amorphous InGaZnO₄ generated with a cooling rate of 3 K/ps, O atom (bonded to 3 Ga; 3.74 Å from the defect) at interstitial H (charge -1; as a hydroxyl; nearest metals Ga at 2.4 Å, In at 2.4 Å, Zn at 2.4 Å, In at 2.7 Å and Ga at 3.4 Å); r²SCAN (remark: not checked against measurements; a learned potential made the glass; metals trap two of the electrons, and in HSE06 such forms are almost never as stable as charge +1; includes a lasting rearrangement of the glass; without the cell's charged background, about 0.2 eV higher per unit of positive charge; with the core hole its sign may differ); initial-state O 1s binding-energy shift (relative to its element's mean in the defect-free film): 0.00 eV; initial-state O 1s binding-energy shift (relative to the same atom without the defect): -0.21 eV
amorphous In-Ga-Zn oxide (In:Ga:Zn = 2:1:1), O atom (bonded to 1 In, 2 Ga and 1 Zn; 3.93 Å from the defect) at interstitial H (charge -1; as a hydroxyl; nearest metals Ga at 2.4 Å, In at 2.7 Å, In at 2.9 Å, Zn at 2.9 Å and In at 3.1 Å); r²SCAN (remark: not checked against measurements; a learned potential made the glass; the structure isn't a minimum in HSE06; it may ionize in a larger cell; metals trap two of the electrons, and in HSE06 such forms are almost never as stable as charge +1; includes a lasting rearrangement of the glass; without the cell's charged background, about 0.2 eV higher per unit of positive charge; with the core hole its sign may differ); initial-state O 1s binding-energy shift (relative to its element's mean in the defect-free film): 0.03 eV; initial-state O 1s binding-energy shift (relative to the same atom without the defect): -0.15 eV
amorphous In-Zn mixed oxide with a molar In-to-Zn ratio of 1:3, O atom (bonded to 2 In and 2 Zn; 2.71 Å from the defect) at interstitial H (charge -1; as H on metal; nearest metals In at 2.0 Å, In at 2.1 Å, Zn at 2.4 Å, Zn at 2.6 Å and Zn at 2.7 Å); r²SCAN (remark: not checked against measurements; a learned potential made the glass; usually not the lowest form at this charge; without the cell's charged background, about 0.2 eV higher per unit of positive charge; with the core hole its sign may differ); initial-state O 1s binding-energy shift (relative to its element's mean in the defect-free film): 0.19 eV; initial-state O 1s binding-energy shift (relative to the same atom without the defect): -0.14 eV
amorphous phase of In-Ga-Zn-O with 2:1:2 cation stoichiometry, O atom (bonded to 3 In and 1 Zn; 3.04 Å from the defect) at an O vacancy holding one H (charge +1; as H on metal; the missing O was bonded to 2 Ga and 1 Zn; nearest metals Ga at 1.8 Å, Zn at 2.1 Å, Ga at 2.3 Å, Zn at 2.9 Å and In at 3.2 Å); r²SCAN (remark: not checked against measurements; a learned potential made the glass; without the cell's charged background, about 0.2 eV higher per unit of positive charge; with the core hole its sign may differ); initial-state O 1s binding-energy shift (relative to its element's mean in the defect-free film): 0.18 eV; initial-state O 1s binding-energy shift (relative to the same atom without the defect): 0.03 eV